Computed values

Within r2SCAN+rVV10, a neutral missing Si atom (next to 3 Nb, 9 Si and 2 Zr) in ZrNb2TaSi8 [C222] (36-atom supercell) is found to have a density of states within about 0.4 eV of the Fermi energy of 0.299 states/eV per atom.